First-principles data

revPBE predicts that a N atom occupying an O lattice site (site 3 of 3) in BaSrTi2O6 (BST 50/50) (Amm2) (16.7% N doping) has a total magnetic moment per cell of 1 Bohr magnetons and a highest spin moment of any atom of 0.811 Bohr magnetons. LAK gives a Pb atom occupying a Sb lattice site (site 2 of 2) in a sheet of Bi2Sb2SeSTe4 (1 out of 4) (remark: doubtful) a total magnetic moment per cell of 0.333 Bohr magnetons and a highest spin moment of any atom of 0.049 Bohr magnetons. DFT-PBE gives an I atom occupying a S lattice site in CuBS2 (I-42d) (1 out of 16) a total magnetic moment per cell of 1 Bohr magnetons and a highest spin moment of any atom of 0.071 Bohr magnetons. rVV10 predicts that a neutral Ti-on-Sn antisite defect (next to 6 S) in TiSnS3Se (P3m1) (36 atoms per supercell) (remark: doubtful) has a total magnetic moment per cell of 0.175 Bohr magnetons and a highest spin moment of any atom of 0.076 Bohr magnetons. DFT-r2SCAN gives a neutral Mn interstitial in MnAs2O6 (P-31m) (27 atoms per supercell) a total magnetic moment per cell of 20 Bohr magnetons and a highest spin moment of any atom of 4.539 Bohr magnetons. RPBE predicts that a Hg atom occupying an In lattice site in ScInGa2O6 (R3) (1 out of 4) has a total magnetic moment per cell of 0.998 Bohr magnetons and a highest spin moment of any atom of 0.143 Bohr magnetons. DFT-PBEsol predicts that N substituting for O in cubic BaZrO3 (Pm-3m) (8.33% N) has a total magnetic moment per cell of 1 Bohr magnetons. BLYP+D3 predicts that a Cl atom occupying a Se lattice site (site 4 of 4) in ordered GaSe0.5S0.5 (P3m1) (1 out of 12) (remark: doubtful) has a total magnetic moment per cell of 0.108 Bohr magnetons and a highest spin moment of any atom of 0.018 Bohr magnetons. DFT-PBEsol gives a neutral H monovacancy in α-cesium hydrogen fluoride (I4/mcm) (32 atoms per supercell) a total magnetic moment per cell of 1 Bohr magnetons and a highest spin moment of any atom of 0.470 Bohr magnetons. DFT-PBEsol gives a Cu atom occupying a Cd lattice site in ordered Cd0.25Zn0.75O (Pm) (1 out of 4) a total magnetic moment per cell of 1.074 Bohr magnetons and a highest spin moment of any atom of 0.572 Bohr magnetons. PBE+D3(BJ) predicts that a Cd atom occupying an In lattice site (site 1 of 2) in InGa2N3 (Cm) (1 out of 4) (remark: doubtful) has a total magnetic moment per cell of 0.146 Bohr magnetons and a highest spin moment of any atom of 0.071 Bohr magnetons. BLYP predicts that a Mn atom occupying a Fe lattice site (site 2 of 2) in SrFe2P4O14 (P-1) (1 out of 4) (remark: not the ground state) has a total magnetic moment per cell of 19 Bohr magnetons and a highest spin moment of any atom of 4.024 Bohr magnetons. PBEsol+D3 gives a C atom occupying a N lattice site (site 2 of 6) in ordered Ga0.5Al0.5N (Cm) (1 out of 12) (remark: doubtful) a total magnetic moment per cell of 0.261 Bohr magnetons and a highest spin moment of any atom of 0.090 Bohr magnetons. SCAN predicts that a neutral Ge monovacancy in GeSi5 (P3m1) (24 atoms per supercell) (remark: doubtful) has a total magnetic moment per cell of 0.221 Bohr magnetons and a highest spin moment of any atom of 0.104 Bohr magnetons. DFT-r2SCAN predicts that a B atom occupying a Si lattice site (site 2 of 5) in ordered Si2.5Ge0.5N4 (Cc) (1 out of 10) has a total magnetic moment per cell of 1 Bohr magnetons and a highest spin moment of any atom of 0.354 Bohr magnetons. DFT-PBE predicts that neutral Cu in an interstitial position in La2Y2Lu2O9 (P3m1) (45 atoms per supercell) (remark: doubtful: the moment doesn't fit the electron count, so bands are partly filled on this k-mesh) has a total magnetic moment per cell of 0.875 Bohr magnetons and a highest spin moment of any atom of 0.045 Bohr magnetons. AM05 gives a neutral H interstitial in Mg4STe3 (P3m1) (32-atom cell) a total magnetic moment per cell of 1 Bohr magnetons and a highest spin moment of any atom of 0.420 Bohr magnetons. DFT-PBE gives a neutral Br-on-Sr antisite in SrBr2 (Pnma) (24-atom cell) a total magnetic moment per cell of 1 Bohr magnetons and a highest spin moment of any atom of 0.241 Bohr magnetons. DFT-PBE predicts that a neutral Al monovacancy (6-fold site) in θ-aluminum(III) oxide (30 atoms per supercell) has a total magnetic moment per cell of 3 Bohr magnetons and a highest spin moment of any atom of 0.424 Bohr magnetons. rev-vdW-DF2 predicts that an Ag atom occupying a Pb lattice site (site 1 of 2) in Pb2CdI6 (P3m1) (1 out of 8) has a total magnetic moment per cell of 0.988 Bohr magnetons and a highest spin moment of any atom of 0.157 Bohr magnetons. DFT-PBEsol predicts that a P atom occupying a Si lattice site (site 1 of 15) in ordered Ge0.0625Si0.9375 (P3m1) (1 out of 45) (remark: doubtful) has a total magnetic moment per cell of 0.321 Bohr magnetons and a highest spin moment of any atom of 0.017 Bohr magnetons. DFT-PBE predicts that a P atom occupying a Sn lattice site in ordered Sn0.75Si0.25C (P-43m) (1 out of 12) (remark: doubtful: the moment doesn't fit the electron count, so bands are partly filled on this k-mesh) has a total magnetic moment per cell of 0.629 Bohr magnetons and a highest spin moment of any atom of 0.013 Bohr magnetons. DFT-PBE gives a Mn atom occupying a Ti lattice site in TiPtSi (F-43m) (12.5% Mn doping) a total magnetic moment per cell of 3 Bohr magnetons and a highest spin moment of any atom of 3.446 Bohr magnetons. DFT-PBE predicts that a Bi atom occupying a vanadium lattice site in HfVO4 (Pmn21) (1 out of 4) has a total magnetic moment per cell of 2 Bohr magnetons and a highest spin moment of any atom of 0.727 Bohr magnetons. DFT-r2SCAN predicts that a Cl atom occupying an O lattice site (next to 1 Hf and 1 Ti) in Pb2HfTiO6 (Pmm2) (16.7% Cl doping) (remark: doubtful) has a total magnetic moment per cell of 0.982 Bohr magnetons and a highest spin moment of any atom of 0.779 Bohr magnetons. DFT-PBEsol predicts that a Ge atom occupying a N lattice site (site 2 of 2) in beta-tritin tetranitride (1 out of 16) (remark: doubtful) has a total magnetic moment per cell of 0.328 Bohr magnetons and a highest spin moment of any atom of 0.016 Bohr magnetons. DFT-PBEsol predicts that a neutral Cs monovacancy in Cs2NaAlCl6 (Fm-3m) (30 atoms per supercell) (remark: doubtful: the moment doesn't fit the electron count, so bands are partly filled on this k-mesh) has a total magnetic moment per cell of 0.634 Bohr magnetons and a highest spin moment of any atom of 0.073 Bohr magnetons. DFT-PBE gives a neutral Zn monovacancy (site 2 of 2) in CdZn2O3 (P3m1) (24 atoms per supercell) (remark: doubtful: the moment doesn't fit the electron count, so bands are partly filled on this k-mesh) a total magnetic moment per cell of 1.76 Bohr magnetons and a highest spin moment of any atom of 0.244 Bohr magnetons. DFT-PBE gives a Mg atom occupying a Zn lattice site in CoZnO3 (R-3) (1 out of 8) a total magnetic moment per cell of 8 Bohr magnetons and a highest spin moment of any atom of 0.709 Bohr magnetons. DFT (LDA) gives a Zn atom occupying a B lattice site in hexagonal magnesium boronitride (1 out of 8) (remark: doubtful) a total magnetic moment per cell of 0.000 Bohr magnetons and a highest spin moment of any atom of 0.000 Bohr magnetons. DFT-PBE predicts that a neutral Rb vacancy in CsRbSnI6 (F-43m) (36-atom cell) (remark: doubtful: the moment doesn't fit the electron count, so bands are partly filled on this k-mesh) has a total magnetic moment per cell of 0.875 Bohr magnetons and a highest spin moment of any atom of 0.037 Bohr magnetons. DFT-PBEsol predicts that a neutral Li vacancy in NaLiNb2O6 (R3) (40-atom cell) has a total magnetic moment per cell of 0.971 Bohr magnetons and a highest spin moment of any atom of 0.071 Bohr magnetons.